Crystal & Space group & System & Method & Result & measured \\
\hline
Lu2BN & Cmcm & - & PBE & energy of formation -1.04 eV per atom & - \\
Br1 O1 Sc1 & Pmmn & - & vdW-DF3-opt2 & density 3.88 g/cm³; energy above competing phases -33 meV/atom & - \\
Ba1 Ge1 H1 In1 & P3m1 & - & r2SCAN with independent particles and r2SCAN's gap & electronic permittivity by independent particles 15.38; spread of the onset of absorption between polarisations 0.68 eV & - \\
Rh1 Sb1 Sr1 & P-6m2 & - & LDA & volume 25.0 Å³ per atom & - \\
Ac1 Cl3 & P63/m & gap: HSE06, wavelength: 589, thickness: 500 & r2SCAN+rVV10 with independent particles and HSE06's gap, at 589 nm & refractive index at 589 nm, if that lies below the direct gap 1.86; birefringence at 589 nm, if that lies below the direct gap 0.030 & - \\
Cd2 Mg1 Sr2 & C2/m & - & r2SCAN, from the optical spectrum & plasma energy of the free electrons 4.18 eV & - \\
Ge4 Pd3 Th2 & Amm2 & - & PBEsol, at 300 K with vibrations & volume at 300 K with vibrations by PBEsol 19.31 Å³ per atom & - \\
Sb1 Te1 Th1 & I4/mmm & - & r2SCAN & energy of formation -1.19 eV per atom & - \\
Bi3 Ca1 La3 Te1 & Pm-3m & - & r2SCAN & density 6.99 g/cm³; energy above competing phases 88 meV/atom; cohesive energy 4.25 eV/atom; states at Fermi level 0.16 per eV per atom & - \\
thortveitite-type Y2Si2O7 & - & - & r2SCAN & density 4.01 g/cm³; energy above competing phases -23 meV/atom; cohesive energy 6.91 eV/atom & density 4.02 g/cm³ (β, theoretical (X-ray) density) \\
K2 Se1 Te2 & Immm & - & HSE06 & calculated least direct gap 1.40 eV & - \\
LaMnCuGe2 & P4/nmm & - & r2SCAN & net moment 0.00 μB per atom & - \\
Au1 Bi1 O2 & P21/m & gap: HSE06, wavelength: 589, thickness: 500 & r2SCAN & calculated Kane energy of the transition across the least direct gap 0.73 eV & - \\
Al1 Li1 Sn1 & P63mc & - & r2SCAN & net moment 0.00 μB per atom & - \\
Be1 Na1 Sb1 & P63/mmc & temperature: 300, grain: 50 & r2SCAN & lattice thermal conductivity in its best direction at 300 K by the Boltzmann equation in r2SCAN 9.39 W/(m K); lattice thermal conductivity in its worst direction at 300 K by the Boltzmann equation in r2SCAN 1.42 W/(m K); ratio of the best direction's lattice thermal conductivity to the worst's at 300 K by the Boltzmann equation in r2SCAN 6.64; mean lattice thermal conductivity with one isotope of each element at 300 K by the Boltzmann equation in r2SCAN 6.79 W/(m K); mean width of the phonons, as a share of their frequency, at 300 K by the Boltzmann equation in r2SCAN 2.2 %; share of the lattice thermal conductivity that is tunnelling between modes at 300 K by the Boltzmann equation in r2SCAN 1 % & - \\
Ag2CoO2 & P-3m1 & - & r2SCAN & largest atomic moment 0.12 μB; magnetisation 0.03 T; size of the spin polarisation at Fermi level 65 %; lead of parallel spins over the best other order 4 meV per magnetic atom & - \\
Br1 Cl2 Ge1 Rb1 & Pna21 & - & DD-RSH-CAM with spin-orbit coupling & calculated band gap 5.15 eV & - \\
Pt2InSb & Pbcm & - & r2SCAN & density 12.73 g/cm³; energy above competing phases 14 meV/atom; cohesive energy 4.64 eV/atom; states at Fermi level 0.38 per eV per atom & - \\
Fe1 Se2 Sn1 & Pmmn & - & r2SCAN & holes' distance to the next band at their edge 0.61 eV; electrons' least distance to the next band, among the states near their edge 0.15 eV; holes' least distance to the next band, among the states near their edge 0.35 eV & - \\
H2 Li3 P1 & P4mm & - & r2SCAN+rVV10 & energy of formation -0.49 eV per atom & - \\
F5 Hg2 O1 Ta1 & P1 & - & r2SCAN+rVV10 & volume 16.6 Å³ per atom & - \\
F2 H4 Mg3 & C2/m & - & HSE06 & electronic permittivity 2.16; lowest optical vibration at Γ 65 cm⁻¹; highest vibration at Γ, with the longitudinal shift 1252 cm⁻¹ & - \\
Ba1 C1 N2 & Pnma & - & r2SCAN+rVV10 & energy of formation -0.97 eV per atom & Ba1 C1 N2 (phase not stated): formation enthalpy -63.6 kcal/mol (298 K) \\
Na1 Se2 Zr1 & R-3m & - & r2SCAN+rVV10, for the best-conducting or the mean polarisation & photon energy at which transitions between bands give an ε2 of 1 for the best-conducting or the mean polarisation 2.01 eV; energy of the lowest plasmon for the best-conducting or the mean polarisation 1.57 eV & - \\
zircon-type LaPO4 & - & - & r2SCAN & density 4.69 g/cm³; energy above competing phases 42 meV/atom; cohesive energy 6.37 eV/atom & LaPO4 (monazite, P21/c): density 5.08 g/cm³ (calculated from cell) \\
Ru1 Sb1 Sc1 & F-43m & - & r2SCAN with the coupling to phonons & Sommerfeld coefficient γ in r2SCAN 23.43 mJ/(mol K²) & - \\
Br2 Cs2 F4 Ge1 & I4/mmm & - & HSE06 & calculated least direct gap 5.01 eV & - \\
KN3 & P2/m & - & r2SCAN, of the electrons alone, at long wavelengths & refractive index 1.546; birefringence 0.394 & KN3 (I4/mcm): size of the birefringence 0.14 (at 589 nm, approximate value) \\
Cl4 I1 Rb1 & C2/c & - & r2SCAN & electronic permittivity by r2SCAN 3.50 & - \\
Ce1 N1 Pt1 & P4/nmm & - & r2SCAN & volume 18.5 Å³ per atom & - \\
C1 Cd6 Sn1 Ta2 & R-3m & wavelength: 532, thickness: 10 & PBEsol & yellowness b* 2; chroma C* 4; share of sunlight that a flat surface absorbs 20 %; transmittance of daylight through a film 10 nm thick 16 %; width of the hyperbolic range of photon energy 0.00 eV; contrast of the reflectance between polarisations at 532 nm 2 points & - \\
Li2 Na1 Sb1 & Fm-3m & - & r2SCAN & electronic permittivity 7.76; lowest optical vibration at Γ 138 cm⁻¹; highest vibration at Γ, with the longitudinal shift 310 cm⁻¹; mean frequency of the polar vibrations 147 cm⁻¹ & - \\